formula & symmetry & system & theory & result \\
\hline
KInHf2Se6 & Amm2 & at 6 GPa & PET-OMat-S (machine-learned potential) & volume 25.1 Å3/atom \\
CoTaS$_{4}$ & P$\bar{6}$m2 & P = 0.5 GPa & SCAN & DOS near E$_{F}$ (about ±0.2 eV) 0.689 states/eV per atom \\
Mn$_{3}$Sn & P6$_{3}$/mmc & under biaxial strain of +1.6% in the (0001) plane & DFT-PBEsol & volume 13.5 Å3/atom \\
VWO5 & Pmn21 & +2.4% biaxial strain in the (001) plane & DFT (LDA) & magnetic moment per atom 0.13 Bohr magnetons per atom \\